First-principles data

[r2SCAN+rVV10 with HSE06 band edges] molybdenite (MoS2) [No. 194], vanadium incorporated on the Mo sublattice: trap level Et − Ev (0/−1) = 0.09 eV
[r2SCAN+rVV10 with HSE06 band edges] pyrite-type MgTe2 [Pa-3], I on Te's site: trap level Et − Ev (+1/0) = 0.48 eV, trap depth Ec − Et (+1/0) = 1.34 eV, trap level Et − Ev (0/−1) = 1.16 eV, trap depth Ec − Et (0/−1) = 0.66 eV
[r2SCAN meta-GGA] bixbyite In2O3 [Ia-3], Al on In's site next to Ga on In's site: trap level Et − Ev (+1/0) = 0.04 eV
[r2SCAN+rVV10 with HSE06 band edges] Cs2Ac2ZrSe6 [No. 12], Al incorporated on the Zr sublattice: number of unpaired electrons per defect of charge +3 = 0.00, number of unpaired electrons per defect of charge +2 = 1, number of unpaired electrons per defect of charge +1 = 0.00, number of unpaired electrons per defect of charge 0 = 1, number of unpaired electrons per defect of charge -1 = 0.00
[r2SCAN with HSE06 band edges] R-Nb2O5 [No. 12], C incorporated on the O sublattice, on the 2a site, fractional coordinates 0, 0, 0: number of unpaired electrons per defect of charge +4 = 0.00, number of unpaired electrons per defect of charge +3 = 1, number of unpaired electrons per defect of charge +2 = 0.00, number of unpaired electrons per defect of charge 0 = 0.00, number of unpaired electrons per defect of charge -2 = 0.00
[r2SCAN meta-GGA] Y3TaO7 [C2221], neutral Ta vacancy, Ta-rich: energy of formation = 15.6 eV
[r2SCAN+rVV10] Ca4BiNTe [Cmcm], (103) surface, ending in Ca4BiNTe over Ca4BiNTe: surface energy = 1.0 J m⁻²
[r2SCAN meta-GGA] Ca2MgAl2Si3O12 [No. 2], (100) face, 2 O termination above MgAlO2, from the bulk band edges: electron affinity χ = 1.9 eV
[DD-RSH-CAM] β-Si3N4, N-site vacancy, Wyckoff 2c, x = 1/3, y = 2/3, z = 0.25 (remark: further charges may be stable): emission FWHM at 300 K for hole capture in charge state 0 = 0.73 eV
[HSE06 hybrid DFT] ZrTe2Br2 [C2/m]: calculated energy band gap of an isolated layer = 1.84 eV
[HSE06 hybrid DFT] clathrate-I Si, (211) face, half a layer of Si termination above Si, Si, 3 Si and 2 Si, from the bulk band edges: electron affinity χ = 3.9 eV; vs experiment: Si (cubic, Fd-3m): electron affinity 4.05 eV
[r2SCAN meta-GGA] CsNdP4O12 [No. 4], (100) face, O termination above O and P (remark: 4f levels left out): E − E_VBM of occupied surface states = 0.96 eV, azimuthally averaged tensile surface stress = 0.7 N/m
[r2SCAN meta-GGA] Cu3Au-type Mn3Ge, dilute Ba dopant (remark: it replaces Mn; with a chemical potential of -0.05 eV for the replaced atom): heat of solution with respect to the pure elemental solute = 4.35 eV
[r2SCAN meta-GGA] Sc3Zn3O [No. 227], (110) face, Zn termination above 2 Sc: E_vac − EF = 3.3 eV
[HSE06 hybrid DFT] alpha-Al2O3 [No. 167], Si incorporated on the Al sublattice next to Zr incorporated on the Al sublattice: metastable trap level Et − Ev (−1/−2) = 7.34 eV, metastable trap depth Ec − Et (−1/−2) = 0.76 eV
[r2SCAN meta-GGA] W3TeO12 [No. 1], (100) face, 2 O termination above O and 2 W and, on the other side, 2 O termination above O and WTe: average surface formation energy = 1.06 J m⁻², E − E_VBM of occupied surface states = 0.79 eV, mean tensile surface stress averaged over in-plane directions = -0.8 N/m